Computed values

formula & functional & remark & migration activation energy Em of interstitial(cy) Cl parallel to [1-20] [eV] \\
\hline
Cl migration along the Σ5 (210)[001] symmetric tilt grain boundary in fcc Ag & r²SCAN & this method missed its lab check; may depend on the cell's width & 0.43 \\